Calculated properties

Q: What does DD-r²SCAN give for Sr on Hf's site next to interstitial Li in monoclinic HfO2 (space group P21/c) (net spin 1 μB at charge 0 and 0 μB at charge -1, in a metastable form at charge -1) (remark: one charge is never the lowest (negative U); such values missed their lab check)?
A: The photon energy of vertical emission on electron capture at charge 0, if radiative is 3.45 eV.

Task: estimate the rev-vdW-DF2 result for atomic H on Co–Si-terminated CoSi(100) in the presence of 4.3 adsorbed PF$_{3}$ per nm² (simulation cell of 1.17 nm² in the surface plane).
Answer: q$_{Bader}$(ads) -0.16 e, adsorption-induced work function change 0.05 eV and ω$_{max}$ of the adsorbate (harmonic) 1878 cm-1

Q: What does r²SCAN+rVV10 give for a slab model of the tetragonal Hf$_{0.5}$Zr$_{0.5}$O$_{2}$ (001) surface (P42/nmc, free-standing, 2 cation layers) (indexed with a = 3.6 Å, b = 3.6 Å, c = 5.2 Å, alternating Hf/Zr layers, coverage of 2 H$_{2}$O per 26 Å² surface cell on each side) (remark: this method missed its lab check; it may have no barrier to the lower form; the bare film was held to its symmetry; only metastable)?
A: The adsorption energy per H$_{2}$O relative to the bare film (negative if favorable) is -1.253 eV.

Task: estimate the B2GP-PLYP-D3(BJ)//ωB97X-D3(BJ) result for the gas-phase dissociative ionization e⁻ + W(vtms)(CO)4 → W(CO)4 + SiMe3(vinyl)⁺ + 2 e⁻ (vtms: vinyltrimethylsilane) (remark: not checked against measurements).
Answer: thermodynamic energy threshold E$_{thr}$ at 0 K 11.39 eV

Task: estimate the DFT-r2SCAN result for diffusion of the pair of substitutional B and a vacancy on Si sites along the (211) twin boundary in C11b WSi2 (remark: not checked against measurements).
Answer: ΔE$_{m}$ ([1$\bar{2}$0]) 1.75 eV, ΔE$_{m}$ ([21$\bar{5}$]) 1.75 eV and lowest activation energy for migration along the boundary minus that in the bulk 1.05 eV

Q: What does harmonic transition-state theory on optB88-vdW//rev-vdW-DF2 give for the reaction IrCp(CO)2* → Ir(CO)2* + (Cp)* on Ir(111) precovered with 5.6 NH per nm² (simulation cell of 1.61 nm² in the surface plane) (remark: the same calculation in rev-vdW-DF2 missed its lab check on clean surfaces' barriers; the layer rearranges into a lower form than its reference; the layer has a lower arrangement that the search missed; the barrier may be too high, as the path starts above the reactants' lowest state; counts from the reactant's rearranged layer; the top may be too high, as its layer is in a higher form than the reactant's; the search may have missed a lower arrangement of the layer; no saddle was found on the path; may be too fast, as any rise to the separated fragments isn't counted)?
A: The log10 of the rate constant of the forward reaction in s⁻¹ at 200 °C is -11.7, the log10 of the rate constant of the forward reaction in s⁻¹ at 300 °C is -7.0 and the log10 of the rate constant of the forward reaction in s⁻¹ at 400 °C is -3.6.

Q: What does r²SCAN+rVV10 give for a Pca2_1 ZrO$_{2}$ (111) slab in vacuum (2 cation layers) (polar direction c, O → 2 F exchanges at a density of 4 per 46 Å² per surface, face signs follow the as-cut polarization) (remark: not checked against measurements; the film left that phase as it relaxed, and what it became depends on the search; the phase may yet survive in DFT)?
A: The cation-plane spacing d(1–2), numbered inwards from the face at the positive end of the polarisation is 3.291 angstrom.

Task: estimate the r²SCAN+rVV10//rev-vdW-DF2 result for CH$_{3}$C(O)$_{2}$CHC(CH$_{3}$)O* dissociation into CH$_{3}$C(CH)O* and CH$_{3}$C(O)O* on Pt(111) (remark: not checked against measurements).
Answer: reaction energy relative to isolated adsorbed species, without coadsorbate interactions -1.56 eV

Q: What does HSE06 on r²SCAN geometries give for a Ga atom (bonded to 5 O; 3.77 Å from the defect) at interstitial H (charge +1; as a hydroxyl; nearest metals Ga at 2.3 Å, Ga at 2.6 Å, Ga at 2.7 Å, Ga at 2.7 Å and Ga at 2.9 Å) in a-Ga$_{2}$O$_{3}$ (remark: such values missed their lab check; a learned potential made the glass)?
A: The C_Q (e²qQ/h) of ⁷¹Ga is -17.2 MHz.

Q: What does optB86b-vdW on r²SCAN geometries give for Co migration by the vacancy mechanism in CuAl2 (space group I4/mcm) (starting from Co on Al's site and a vacancy of Al, whose lowest pair has Co moved to Cu's site, rich limits set by the pure elements or spontaneous vacancies, ignoring other compounds) (remark: the same calculation in r2SCAN missed its lab check; diffusion in real samples may be far faster)?
A: The activation energy of diffusion with equilibrium vacancies, Cu-rich is 1.79 eV and the activation energy of diffusion with equilibrium vacancies, Al-rich is 2.03 eV.

Q: What does r²SCAN+rVV10 give for acetic acid adsorbed on β-Si3N4(0001) with 6.0 Si-H and 6.0 NH per nm² (not dissociated, surface concentration 0.67E14 cm-2)?
A: The total Bader charge summed over the adsorbate atoms, net of nuclear charge is -0.02 e and the adsorbate-induced shift of the vacuum level is -0.31 eV.

Q: What does HISS give for F on O's site in amorphous Ga-Zn oxide (Ga:Zn = 2:1) (at an O site originally bonded to Ga at 1.83 Å, Ga at 1.94 Å, Zn at 2.09 Å) (remark: a learned potential made the glass; not checked against measurements; one site in one model)?
A: The Fermi level, counted upwards from the conduction band minimum, at which the ion takes two electrons and parts into a neutral O vacancy and a distant ion (charge +1) is -0.12 eV.

Q: What does LAK on r²SCAN geometries give for a Zn atom (bonded to 4 O; to 5 O without the defect; 3.81 Å from the defect) at an O vacancy holding two H (charge 0; as two H on metals; the missing O was bonded to 4 Zn; nearest metals Zn at 1.6 Å, Zn at 1.8 Å, Zn at 2.3 Å, Zn at 2.6 Å and Zn at 3.4 Å) in amorphous Ga-Zn-O with Ga:Zn = 1:2 (remark: such values missed their lab check; a learned potential made the glass)?
A: The C_Q(⁶⁷Zn) is 9.6 MHz.

Q: What does LDA on r²SCAN+rVV10 geometries give for an IrAl(001)/PbZr$_{0.5}$Ti$_{0.5}$O$_{3}$(001)/IrAl(001) capacitor (P4mm film, Ir-terminated electrodes) under short-circuit boundary conditions (16 cation planes thick, ending in (Zr,Ti)O2 below and PbO above, ordered alloy, CsCl-type IrAl strained to fit the film, abrupt single-domain model) (remark: not checked against measurements; the electrode is strained by up to 5.7%; sensitive to the k-mesh; carriers spilled into the film in r2SCAN+rVV10, so barriers and fields reflect a pinned band edge, not the interface; such voltages were far off in lab checks, mostly with the wrong sign)?
A: The V$_{bi}$ at D = 0 (top electron barrier minus bottom) is 0.71 V.

Q: What does HSE06-D3//r²SCAN+rVV10 give for SiH3(NMe2) adsorbed on bare anatase TiO2(001) (coverage 0.78 per nm², intact) (remark: not checked against measurements; the real surface's reconstruction is left out; the surface is metastable, as it has a lower form)?
A: The energy of adsorption, negative when adsorption is favorable is -2.48 eV.

Q: What does transition-state theory on RPBE//r²SCAN+rVV10 give for the ligand transfer Cl* + Hacac → acac* + HCl, which hands acac to a top La atom (originally bonded to 8 Cl) on (10$\bar{1}$0) surface of LaCl$_{3}$ (lateral cell area of 1.96 nm²) (remark: r2SCAN+rVV10 missed its lab check on barriers; a lower path may exist)?
A: The log10 r (r in s⁻¹ per free site) from the gas phase at 1 Torr, 250 °C is -4.4 and the log10 r (r in s⁻¹ per free site) from the gas phase at 1 Torr, 350 °C is -3.6.

Task: estimate the r²SCAN with half a core hole result for an O atom (neighbours In at 2.03 Å (which has 5 O), In at 2.08 Å (3 O), In at 2.09 Å (5 O); 2.55 Å from the defect) at an O vacancy (charge 0; the missing O was bonded to 3 In; nearest metals In at 1.5 Å, In at 2.2 Å, In at 2.6 Å, In at 3.5 Å and Zn at 3.5 Å) in amorphous oxide with a metal composition of In:Ga:Zn = 5:1:6 (spectrum broadened by 1 eV, photon energies calibrated using the experimental ZnO peak) (remark: not checked against measurements; a learned potential made the glass; includes a lasting rearrangement of the glass).
Answer: peak absorption cross section at the oxygen K edge (1st peak out of 4) 0.83 Mb, O K-edge XANES peak height (absolute cross section, 2nd of 4 peaks) 0.76 Mb, O K-edge XAS peak height (absolute cross section, 3rd of 4 peaks) 0.72 Mb and O K-edge absorption cross section at the 4th of 4 peaks 0.62 Mb

Q: What does rev-vdW-DF2 give for an ordered monolayer of the thiol C18H38S (R-SH → RS* + H*, R = octadecyl, H* on a surface anion) on bare rutile GeO2(110) (4.2 molecules per nm², 3 per cell) (remark: not checked against measurements; sensitive to the slab's thickness; not every molecule is bonded to the surface; protons moved, so the layer isn't quite the equation's product)?
A: The ΔE$_{rxn}$ per molecule (vs uncoated surface + gas, negative if favourable) is -2.52 eV and the ΔE$_{rxn}$ per unit area (vs uncoated surface + gas, negative if exothermic) is -10.6 eV/nm².

Q: What does DFT-r2SCAN give for interstitial H near the interface of orthorhombic Hf0.5Zr0.5O2(100) on amorphous Al2O3 (6.4 Å into the orthorhombic Hf0.5Zr0.5O2 from interface 1, bonded to 1 O at charge +1, bonded to 1 Hf + 2 Zr at charge -1) (remark: one site in one model; a metastable level in HSE06; the H stays a proton, with its electrons on the stack's own atoms; the same calculation in HSE06 missed its lab check)?
A: The ε(+1/0) − E$_{VBM}$ (orthorhombic Hf$_{0.5}$Zr$_{0.5}$O$_{2}$) is 4.29 eV and the ε(0/-1) − E$_{VBM}$ (orthorhombic Hf$_{0.5}$Zr$_{0.5}$O$_{2}$) is 1.85 eV.

Task: estimate the r²SCAN+rVV10 result for the reaction O-H* + TiCp(NMe2)3 → O-Ti(C5H5)(NMe2)2* + HNMe2 (first ligand exchange) on α-cristobalite SiO2(101) with 4.9 single silanols per nm² (1.63 nm² cell).
Answer: d(Ti–O) of the new bond in the product 1.94 angstrom

Q: What does HSE06 (partly with r²SCAN force constants) + T-matrix give for W on C's site in C (space group Fd-3m) (charge +2, W relaxed off the site) (remark: not checked against measurements; from a small supercell, whose images affect the defect strongly)?
A: The frequency of the lowest phonon-scattering resonance, sharp or broad, determined from scattering phase shifts is 5.6 THz.

Task: estimate the DFT-HSE06 result for a B atom occupying a Si lattice site next to a La atom occupying a Hf lattice site in zircon-type hafnium silicate (lowest-energy configuration for each charge state) (remark: the supercell may bias an open shell's anisotropy; not checked against measurements).
Answer: (0/-1) charge transition level above the VBM at -1.5% hydrostatic volume change 1.584 eV, (0/-1) charge transition level above the VBM at +1.5% hydrostatic volume change 1.650 eV, defect level E(0/-1) − E$_{v}$, (001) biaxial strain of -2% 1.692 eV, defect level E(0/-1) − E$_{v}$, (001) biaxial strain of +2% 1.626 eV, ε(0/-1) − E$_{VBM}$ for the lowest-energy orientation under [100] uniaxial stress at -1% strain 1.628 eV and ε(0/-1) − E$_{VBM}$ for the lowest-energy orientation under [100] uniaxial stress at +1% strain 1.604 eV

Task: estimate the DFT-r2SCAN result for an In atom (with a share of the trapped electrons; neighbours O at 2.08, 2.16, 2.16 and 2.51 Å; nearest metal Ga at 2.71 Å; 1.9 Å from the defect) at an O vacancy (charge 0; the missing O was bonded to 2 In and 2 Ga; nearest metals In at 1.9 Å, Ga at 1.9 Å, Ga at 2.4 Å, In at 2.4 Å and In at 3.6 Å) in amorphous In-Ga-Zn oxide (In:Ga:Zn = 2:3:1) (remark: a learned potential made the glass).
Answer: change in s-orbital occupation in the atomic sphere relative to the same atom in the defect-free structure 0.12

Task: estimate the binary-encounter-Bethe (BEB) theory on G0W0 levels//ωB97X-D3(BJ) result for gaseous ScHEt2 (name: diethylhydridoscandium) (remark: not checked against measurements).
Answer: electron collisional ionisation rate coefficient in a Maxwellian plasma with kT_e = 2 eV 8.6e-16 m³/s, electron collisional ionisation rate coefficient in a Maxwellian plasma with kT_e = 3 eV 5.5e-15 m³/s, electron collisional ionisation rate coefficient in a Maxwellian plasma with kT_e = 5 eV 3e-14 m³/s and electron collisional ionisation rate coefficient in a Maxwellian plasma with kT_e = 10 eV 1.4e-13 m³/s

Q: What does PBEsol on HSE06 geometries give for a N atom occupying a C lattice site next to a S atom occupying a C lattice site in 4H-silicon carbide (4H polytype, charge 0, spin 1/2, on the hexagonal site of C and the quasi-cubic site of C, about Cs symmetry, nucleus: C with 4 Si at 1.84 to 1.89 Å, 1.84 Å from the atom with the most spin) (remark: probably depends on the cell's size; rough, as it's sensitive to the k-mesh)?
A: The isotropic HFCC for ¹³C is 48.7 MHz and the b(¹³C) (where A∥ = a + 2b) is 1.00 MHz.

Q: What does LAK on r²SCAN geometries give for an In atom (bonded to 5 O; to 4 O without the defect; 3.64 Å from the defect) at an O vacancy holding one H (charge +1; as H on metal; the missing O was bonded to 4 In; nearest metals In at 2.0 Å, In at 2.0 Å, In at 2.3 Å, In at 3.6 Å and In at 3.6 Å) in amorphous oxide with a metal composition of In:Ga:Zn = 5:1:3 (remark: such values missed their lab check, which had only other elements; a learned potential made the glass)?
A: The ¹¹⁵In nuclear quadrupole coupling constant (C_Q) is 222 MHz.

Q: What does HSE06-D3(BJ)//r²SCAN+rVV10 give for the reaction O-H* + SnMe(NMe2)3 → O-Sn(NMe2)3* + CH4 (first ligand exchange) on hydroxylated rutile SnO$_{2}$(110) with 4.7 on-top OH and 4.7 bridging OH per square nanometre (1.29 nm² slab cell) (remark: r2SCAN+rVV10 missed its lab check on barriers; a barrierless path may exist; a lower path may exist; sensitive to the slab's thickness)?
A: The transition state energy with respect to the isolated reactants is 0.38 eV.

Q: What does DFT (LDA) give for a bilayer of PtSSe (Se-Pt-S from the bottom) on HfS2 in AbC AbC stacking (sites lettered from the bottom, anions in capitals, strained to a common lattice) (remark: not checked against measurements)?
A: The E$_{v}$ vs. top-surface vacuum level is -6.500 eV and the CBM vs. vacuum (top surface) is -6.111 eV.

Q: What does r²SCAN+rVV10 on r²SCAN geometries give for one impact of a neutral 15 eV Ar atom on bare Si0.5Ge0.5(100), with buckled dimers (p(2×2)) (incident along the normal, aimed at a point 0.1 Å from the middle of the widest gap between the top atoms, on a line that passes 0.51 Å from Ge 2.9 Å below the top and 1.52 Å from Ge 4.3 Å below the top, slab at 0 K, at the moment of the greatest force on the projectile) (remark: not checked against measurements; one trajectory, not a mean)?
A: The P.E. w.r.t. the resting slab and a non-interacting projectile is 9.83 eV.

Task: estimate the r²SCAN+rVV10 result for layered hexagonal phase of ZnO containing lithium at 4.17% and boron at 4.17% of the cation sites, constrained to stay flat (fully relaxed, single Zn$_{44}$Li$_{2}$B$_{2}$O$_{48}$ SQS) (remark: not checked against measurements).
Answer: energy difference from the wurtzite phase, E − E$_{wurtzite}$ 119.9 meV per formula unit

Q: What does rev-vdW-DF2 give for the reaction N2H4* → NH2NH* + H* on Mo(110) precovered with 7.1 CO per nm² (1.12 nm² cell) (remark: this method missed its lab check on clean surfaces' barriers)?
A: The intrinsic activation energy of the surface step, from the adsorbed reactant is 1.05 eV, the transition-state energy relative to the separately adsorbed products is 1.80 eV and the ΔE$_{TS}$ relative to the clean surface (gas-phase reference for both) is -0.09 eV.

Task: estimate the G0W0@ωB97X-D3(BJ)//ωB97X-D3(BJ) result for gaseous GeCl2(PMe3) (name: dichloro(trimethylphosphine)germanium) (remark: not checked against measurements).
Answer: binding energy of occupied level 15, counted from the highest, with levels of like energy grouped 23.4 eV, binding energy of occupied level 16, counted from the highest, with levels of like energy grouped 23.4 eV, binding energy of occupied level 17, counted from the highest, with levels of like energy grouped 24.0 eV and binding energy of occupied level 18, counted from the highest, with levels of like energy grouped 25.3 eV